First-principles data

4H-silicon carbide (space group P63mc, #186), H interstitial defect complexed with a vanadium atom occupying a Si lattice site, lowest-energy configuration for each charge state | hybrid DFT (HSE06) (remark: not checked against measurements) | lowest principal value of the elastic dipole (positive if it expands the crystal) (charge +2, Fermi level at the valence band top): 2.7 eV | middle principal value of the elastic dipole (positive if it expands the crystal) (charge +2, Fermi level at the valence band top): 12.9 eV | highest principal value of the elastic dipole (positive if it expands the crystal) (charge +2, Fermi level at the valence band top): 12.9 eV
monoclinic HfO2 (space group P21/c), Mg on Hf's site next to Nb on Hf's site, in its lowest form at each charge | hybrid DFT (HSE06) (remark: the supercell may bias an open shell's anisotropy; not checked against measurements) | lowest principal value of the elastic dipole (positive if it expands the crystal) (charge -2, Fermi level at the valence band top): -4.8 eV | middle principal value of the elastic dipole (positive if it expands the crystal) (charge -2, Fermi level at the valence band top): -2.7 eV | highest principal value of the elastic dipole (positive if it expands the crystal) (charge -2, Fermi level at the valence band top): 4.7 eV
wurtzite gallium nitride, (Mn_{Ga}–As_{N}) defect complex, lowest-energy configuration for each charge state | DD-r2SCAN (remark: not checked against measurements) | lowest principal value of the elastic dipole (positive if it expands the crystal) (charge 0): 13.7 eV | middle principal value of the elastic dipole (positive if it expands the crystal) (charge 0): 26.4 eV | highest principal value of the elastic dipole (positive if it expands the crystal) (charge 0): 26.4 eV